Simulation summary

## (001) HfTi5C3 surface (C2/m)
DFT-r2SCAN results
surface formation energy: 2.5 J m⁻²

## (001) Ag2HgGeTe4 surface (I-4)
r2SCAN+rVV10 results
remark: may be polar
surface formation energy: 0.4 J m⁻²

## (120) Ba3ZnAl4 surface (Pmmn)
DFT-r2SCAN results
surface formation energy: 0.6 J m⁻²

## (100) Mn5GeSi2 surface (Amm2)
DFT-r2SCAN results
surface formation energy: 1.5 J m⁻²

## (01-18) Na5Ag2Tl5 surface (R-3m), another termination
DFT-r2SCAN results
surface formation energy: 0.4 J m⁻²

## (010) Pd2RhTe2 surface (Ibam)
r2SCAN+rVV10 results
surface formation energy: 0.7 J m⁻²

## (11-21) Sc3Tc surface (P6_3/mmc)
r2SCAN+rVV10 results
surface formation energy: 1.4 J m⁻²

## MoGe2 (molybdenum digermanide) (Pnma), (100) face
DFT-r2SCAN results
surface formation energy: 1.9 J m⁻²